Calculated properties

At the GGA-PBEsol level, KLiZnTe2 (No. 119) shows a minimum optical phonon frequency ω_min at the Γ point (imaginary modes negative) of 71.06 cm-1, an orientationally averaged electronic relative permittivity ε_r,∞ of 6.399 and a polarization-averaged long-wavelength refractive index of 2.530.
At the GGA-PBEsol level, CsPb2F5 (No. 139) ([100] axis strained by +1.6%, remaining dimensions unchanged) shows a minimum optical phonon frequency ω_min at the Γ point (imaginary modes negative) of 43.39 cm-1, an orientationally averaged electronic relative permittivity ε_r,∞ of 3.309 and a polarization-averaged long-wavelength refractive index of 1.819.
At the GGA-PBEsol level, MgAgP (No. 129) shows a minimum optical phonon frequency ω_min at the Γ point (imaginary modes negative) of 64.91 cm-1.
According to r²SCAN, FrInTe2 (No. 194) (fixed FrLuTe2 cell) has a minimum optical phonon frequency ω_min at the Γ point (imaginary modes negative) of 23.72 cm-1.
According to rVV10, BiSb3S4Te2 (No. 8) (uniaxial strain ∥ [010]: -2%) has a minimum optical phonon frequency ω_min at the Γ point (imaginary modes negative) of 39.58 cm-1.
At the HSE12s level, δ′-Ti2N (I41/amd) (+2% biaxial strain in the (001) plane) shows a minimum optical phonon frequency ω_min at the Γ point (imaginary modes negative) of 229.0 cm-1.
At the GGA-PBEsol level, Ni3ZnAl2 (No. 123) shows a minimum optical phonon frequency ω_min at the Γ point (imaginary modes negative) of 141.1 cm-1, a 300 K lattice-scattering resistivity in the basal plane of 6.964 micro-ohm cm, a phonon resistivity ρ_ph parallel to c at room temperature of 7.419 micro-ohm cm, an EPC constant λ of 0.268 and an electronic mean free path ℓ at room temperature of 13.94 nm.
At the GGA-PBEsol level, Ca2MgO3 (Immm) (remark: doubtful: two programs disagree under PBEsol) shows a minimum optical phonon frequency ω_min at the Γ point (imaginary modes negative) of 66.93 cm-1.